- Hf3Co2In3 in P-62m: DFT-PBEsol ρ 11.53 g cm⁻³, signed distance to the hull of all other phases (positive above) 13 meV/atom, Fermi-level density of states 0.48 per eV per atom
- As4BeCdSi2 in I-4, tetragonal: DFT-r2SCAN ρ 4.64 g cm⁻³, signed distance to the hull of all other phases (positive above) 44 meV/atom, cohesive energy E_c 3.42 eV/atom
- InSc2Se in P63/mmc, hexagonal: DFT-r2SCAN ρ 5.23 g cm⁻³, signed distance to the hull of all other phases (positive above) 62 meV/atom, cohesive energy E_c 4.38 eV/atom, Fermi-level density of states 0.61 per eV per atom
- LaPb6Th in P4/mmm, tetragonal: DFT-r2SCAN ρ 11.23 g cm⁻³, signed distance to the hull of all other phases (positive above) 0 meV/atom, cohesive energy E_c 3.78 eV/atom, Fermi-level density of states 0.60 per eV per atom
- FeLa2Mn3Si4 in P-4m2, tetragonal: DFT-r2SCAN ρ 5.65 g cm⁻³, signed distance to the hull of all other phases (positive above) 12 meV/atom, cohesive energy E_c 4.68 eV/atom, Fermi-level density of states 0.27 per eV per atom
- BaGeMg in P4/nmm, tetragonal: DFT-r2SCAN ρ 4.48 g cm⁻³, signed distance to the hull of all other phases (positive above) -100 meV/atom, Fermi-level density of states 0.08 per eV per atom; vs experiment: density 4.56 g/cm³ (anti-PbFCl type, from cell volume, X-ray)
- Sr5Mn5O13 in P4/m: DFT-r2SCAN ρ 5.44 g cm⁻³, signed distance to the hull of all other phases (positive above) 8 meV/atom, cohesive energy E_c 5.31 eV/atom
- Hf2NSn MAX phase: DFT-r2SCAN ρ 12.26 g cm⁻³, signed distance to the hull of all other phases (positive above) 63 meV/atom, cohesive energy E_c 6.33 eV/atom, Fermi-level density of states 0.38 per eV per atom
- KMnNaO2 in C2/m, monoclinic: r²SCAN+U ρ 2.82 g cm⁻³, signed distance to the hull of all other phases (positive above) 21 meV/atom
- Nb2Te2Se in C2/m: r²SCAN+rVV10 ρ 7.50 g cm⁻³, signed distance to the hull of all other phases (positive above) 15 meV/atom, cohesive energy E_c 4.96 eV/atom, Fermi-level density of states 0.31 per eV per atom
- AgAlCd2Te4 in I-42m, tetragonal: DFT-r2SCAN ρ 5.49 g cm⁻³, signed distance to the hull of all other phases (positive above) 1 meV/atom, cohesive energy E_c 2.71 eV/atom
- Er2O2Te in C2/c, monoclinic: DFT-r2SCAN ρ 8.74 g cm⁻³, signed distance to the hull of all other phases (positive above) -107 meV/atom
- B2Ni5 in C2/c, monoclinic: DFT-r2SCAN ρ 8.26 g cm⁻³, signed distance to the hull of all other phases (positive above) 0 meV/atom, cohesive energy E_c 5.35 eV/atom, Fermi-level density of states 0.46 per eV per atom
- rock salt manganese telluride in Fm-3m, cubic: r²SCAN+rVV10 ρ 6.21 g cm⁻³, signed distance to the hull of all other phases (positive above) 57 meV/atom, cohesive energy E_c 3.48 eV/atom; vs experiment: MnTe (P63/mmc): cohesive energy 585 kJ/mol (heats of formation); MnTe (hexagonal, P63/mmc): density 6 g/cm³ (298 K)
- calcium nitride (Ca3N2) in P-3m1, trigonal: DFT-r2SCAN ρ 2.88 g cm⁻³, signed distance to the hull of all other phases (positive above) 87 meV/atom, cohesive energy E_c 4.04 eV/atom; vs experiment: Ca3N2 (hexagonal): density 2.63 g/cm³ (290 K)
- Li2O in Pnma: DFT-r2SCAN ρ 2.19 g cm⁻³, signed distance to the hull of all other phases (positive above) 89 meV/atom, cohesive energy E_c 3.89 eV/atom; vs experiment: Li2O (Fm-3m): cohesive energy 4.16 eV per atom; Li2O (cubic, Fm-3m): density 2.02 g/cm³ (298 K)